{"compound": "CSnTaZr", "space_group": "No. 186", "method": "MACE-MPA-0 (machine-learned potential)", "volume [Å³ per atom]": 16.9}
{"compound": "Pb7STe6", "space_group": "No. 166", "system": "at 4 GPa", "method": "MACE-MPA-0 (machine-learned potential)", "volume [Å³ per atom]": 31.4}
{"compound": "CoHf3Sb2Sc3", "space_group": "No. 189", "method": "HSE06", "volume [Å³ per atom]": 21.3}
{"compound": "CdPbSe4Sn2", "space_group": "No. 139", "method": "GGA-PBEsol", "volume [Å³ per atom]": 25.9}
{"compound": "HfMgRh4Zn2", "space_group": "No. 107", "method": "r²SCAN", "volume [Å³ per atom]": 14.5}
{"compound": "TiW2Ga3", "space_group": "Cmmm", "method": "GGA-PBEsol", "volume [Å³ per atom]": 15.0}
{"compound": "Al2GaN4Sc", "space_group": "No. 12", "method": "GGA-PBEsol", "volume [Å³ per atom]": 9.3}
{"compound": "K2CaPbCl6", "space_group": "Fm-3m", "method": "GGA-PBEsol", "volume [Å³ per atom]": 32.6}
{"compound": "CuC2N3", "space_group": "Cmcm", "system": "+1% uniaxial strain along [001]", "method": "HSE06+D3", "volume [Å³ per atom]": 14.8}
{"compound": "As4B5Sb", "space_group": "No. 160", "method": "SCAN", "volume [Å³ per atom]": 14.5}
{"compound": "GaGe2Ir3", "space_group": "No. 191", "method": "GGA-PBEsol", "volume [Å³ per atom]": 16.8}
{"compound": "CdMnS2", "space_group": "No. 115", "method": "rev-vdW-DF2", "remark": "not the ground state", "volume [Å³ per atom]": 20.7}
{"compound": "BaIr2Tl5", "space_group": "Immm", "method": "GGA-PBEsol", "volume [Å³ per atom]": 25.2}
{"compound": "B2NiV2", "space_group": "No. 58", "method": "GGA-PBE", "volume [Å³ per atom]": 9.5}
{"compound": "Ge4Si5Sn", "space_group": "No. 44", "system": "at 6 GPa", "method": "GAM", "volume [Å³ per atom]": 21.6}
{"compound": "HfSe4Ta", "space_group": "No. 12", "method": "r²SCAN+rVV10", "volume [Å³ per atom]": 23.6}